DFT results

crystal & space group & system & functional & remark & formation energy [eV] \\
\hline
Sn$_{2}$GeSi$_{5}$ & Cm, no. 8 & neutral Sn monovacancy (V$_{Sn}$) (next to 1 Ge, 2 Si and 1 Sn), 32-atom supercell, elemental reference states & DFT (PBE) & - & 1.95 \\
Ge$_{3}$Si$_{3}$N$_{8}$ & P-6, no. 174 & neutral Ge-on-Si antisite (Ge$_{Si}$), 28-atom supercell, elemental reference states & r2SCAN+D3(BJ) & doubtful: it includes the strain energy of another functional's geometry & 2.55 \\